DFT results

CeMn3Cr4O12 [Im-3, No. 204]; HSE06; calculated smallest direct gap: 2.98 eV